We ran DFT-r2SCAN on an O atom (bonded to 1 In, 1 Ga and 1 Zn at 1.82 to 2.05 Å) in a-InGaZnO4 model prepared by cooling at 3 K/ps (quenched sample no. 8, free of defects) (remark: such values missed their lab check; a learned potential made the glass) and found that its ¹⁷O quadrupole coupling C_Q (eQV_zz/h) is 5.63 MHz and its electric field gradient asymmetry parameter is 0.19.
When gaseous SeBr(NH2) (name: amidobromoselenium) is calculated with ωB97X-D3(BJ), the Se–Br interatomic distance is 2.337 angstrom, the Se–N interatomic distance is 1.791 angstrom and the angle subtended at Se by Br and N is 104 deg.
We ran r2SCAN+rVV10 on wurtzite Al0.67Sc0.33N carrying Be on the cation sublattice at 4.17% site occupancy and O on the anion sublattice at 4.17% site occupancy (stress-free, Al30Sc16Be2N46O2 SQS supercell, one configuration, monodomain) and found that its clamped-ion piezoelectric constant e33 is -0.50 C/m², its e33^int is 3.11 C/m² and its elastic stiffness coefficient C33, clamped-ion contribution is 361 GPa.
We ran HSE06 on r2SCAN geometries on an O atom (bonded to 1 In and 2 Ga at 1.84 to 2.22 Å) in amorphous In-Ga-Zn oxide (In:Ga:Zn = 2:3:1) (defect-free, quenched sample 2) (remark: such values missed their lab check; a learned potential made the glass) and found that its ¹⁷O quadrupole coupling C_Q (eQV_zz/h) is 5.83 MHz.
We ran rev-vdW-DF2 on r2SCAN+rVV10 geometries on one Ar atom on free-standing graphene with a six-atom hole (one ring) whose 6 rim atoms each carry one H (remark: r2SCAN+rVV10 missed its lab check on the few such cases measured) and found that its energy of physisorption (negative if energetically favourable) is -0.113 eV.
When the aqueous conversion of [Zr(C2H4NO2)(OH)3(H2O)] (distorted octahedral, singlet, ligand bound by 1 amine N and 1 carboxyl O) to [Zr(C2H5NO2)(OH)4(H2O)] (octahedral, singlet, ligand bound by 1 carboxyl O, protonated at amine N) (balanced by liquid water; ligand, in any protonation state: glycinate) is calculated with r2SCAN-D4/SMD//B3LYP-D4 with no outer waters (remark: not checked against measurements), the Gibbs energy change under standard-state conditions at 25 °C is 12.1 kJ/mol.
When an isolated system of one neutral lithium atom and one neutral titanium atom (energies in the center-of-mass system, collision at zero impact parameter, lowest state found) is calculated with scalar-relativistic r2SCAN (remark: not checked against measurements), the classical turning point at 300 eV is 0.4183 angstrom, the classical turning point at 1000 eV is 0.2536 angstrom and the classical turning point at 3000 eV is 0.1385 angstrom.
We ran ωB97M-V//r2SCAN+rVV10 on Si2Cl6 on mono-H-terminated Si(100)-(2×1), both dimer atoms carrying one H each (associative (non-dissociative) adsorption at 0.85 nm⁻²) (remark: not checked against measurements) and found that its adsorption energy (negative if bound) is -0.64 eV.
When CH3N(CH2)CH2* → CH3N(CH)CH2* + H* on Mo(110) is calculated with r2SCAN+rVV10//rev-vdW-DF2 (remark: the same calculation in rev-vdW-DF2 missed its lab check), the forward activation barrier from the adsorbed reactant is 0.66 eV.
We ran LC-ωPBE-D3(BJ)/SMD//B3LYP-D4 on the cleavage of the Si–O bond by aqueous H2F3⁻ in the Si(OH)2F-OSi(OH)3 cluster model of SiO2 (associative pathway, 3 additional explicit waters, etchant concentration 1 mol/L) (remark: this method missed its lab check) and found that its largest free energy barrier at 25 °C measured from the reactants or any preceding minimum is 33.7 kJ/mol and its common logarithm of the transition-state theory (TST) rate per bond per second in 1 molar etchant at 25 °C is 6.9.
When the aqueous-phase reaction between H2O and S(GeH3)(GeH2OH) forming GeH2(OH)2 and SH(GeH3) (pure water as a continuum only, non-dissociated solutes at 1 mol/L) is calculated with PBE0-D3(BJ)/SMD//B3LYP-D4 (remark: checked against only a few measurements), the Gibbs free energy change for the reaction at 25 °C is 15.7 kJ/mol.
When the reaction RhCp(CO)* → Rh(Cp)* + CO* on Rh(111) is calculated with harmonic transition-state theory on optB88-vdW//rev-vdW-DF2 (remark: the same calculation in rev-vdW-DF2 missed its lab check on barriers), the log10(k1/s⁻¹), forward step, T = 200 °C is 11.4, the log10(k1/s⁻¹), forward step, T = 300 °C is 11.8, the log10(k1/s⁻¹), forward step, T = 400 °C is 12.1 and the log10 of the site-normalized backward rate constant in s⁻¹ at unit coverages, 300 °C is 10.8.
When a vacancy on the Al site at an a+c threading mixed dislocation (TMD) in hexagonal AlN (space group No. 186) (b = 1/3⟨11-23⟩, line direction [0001], slip plane (1-100), lowest-energy core found, one defect every 10.0 Å along the line) is calculated with DFT-r2SCAN (remark: this method missed its lab check in Si; the core shifts or is rebuilt, so it depends on the defects' spacing; may not be converged with the cell's size), the defect–dislocation binding energy at midgap EF, q = -1 at the core and q = -2 in the bulk, positive for attraction is 5.62 eV, the defect–dislocation binding energy for q = +1, positive for attraction is 6.97 eV, the defect–dislocation binding energy for q = 0, positive for attraction is 6.07 eV, the defect–dislocation binding energy for q = -1, positive for attraction is 6.18 eV, the defect–dislocation binding energy for q = -2, positive for attraction is 4.88 eV and the defect–dislocation binding energy for q = -3, positive for attraction is 4.53 eV.
When the 20 O atoms (those within 4 Å of the defect) at an O vacancy holding one H (charge -1; as H on metal; the missing O was bonded to 2 In, 1 Ga and 1 Zn; nearest metals Zn at 1.8 Å, In at 1.8 Å, Zn at 2.5 Å, In at 2.7 Å and In at 3.5 Å) in amorphous In-Ga-Zn-O (In:Ga:Zn = 4:1:1) is calculated with DFT-r2SCAN (remark: not checked against measurements; a learned potential made the glass; it may ionize in a larger cell; metals trap two of the electrons, and in HSE06 such forms are almost never as stable as charge +1; without the cell's charged background, about 0.2 eV higher per unit of positive charge), the average defect-induced change in the initial-state O 1s binding energy of the same atoms is -0.02 eV.
When NiCl2* + H* -> NiCl* + HCl* on Ni/Si-terminated NiSi (111) is calculated with harmonic transition-state theory on RPBE//rev-vdW-DF2 (remark: the saddle is only one stage's, and another may be higher; DFT didn't follow the whole path), the log10 of the site-normalized backward rate constant in s⁻¹ at unit coverages, 300 °C is 11.4.
When one Sb atom on free-standing graphene with a divacancy is calculated with r2SCAN+rVV10 (remark: this method missed its lab check), the E_bind at the most favourable binding site, free-atom reference, positive when bound is 4.22 eV, the energy at the penetration transition state, referenced to the free atom is -3.23 eV, the energy at the most stable site relative to bulk Sb is -1.43 eV, the energy relative to bulk Sb at the transition state for passing through is -0.44 eV, the energy relative to an adatom on the pristine sheet at its deepest site is -4.05 eV and the relative energy of the pass-through transition state (zero: adatom on pristine sheet) is -3.06 eV.